First-principles data

According to r2SCAN, the (1 1 0) RuPt$_{3}$ surface in P4/mmm, #123 (thickness t = 7.7 Å) has a work function of 5.50 eV.